Calculated properties

Crystal, Symmetry, Case, Functional, Remark, "Equilibrium activation energy of diffusion by Ta vacancies, from its most stable site (Ta-rich) [eV]", "Equilibrium activation energy of diffusion by Ta vacancies, from its most stable site (C-rich) [eV]"
TaC, #225, "antimony impurity atoms dissolved, element-rich limits at μ_i = μ_i(pure element) or where a vacancy formation energy reaches zero, other compounds neglected", RPBE on r2SCAN geometries, the same calculation in r2SCAN missed its lab check, 7.36, 6.95